Simulation summary

Task: estimate the PBE0 result for AlIn3N4 [P-43m] (remark: doubtful: it includes the strain energy of another functional's geometry).
Answer: ΔE_mix vs. F-43m AlN and F-43m InN 39.00 meV per atom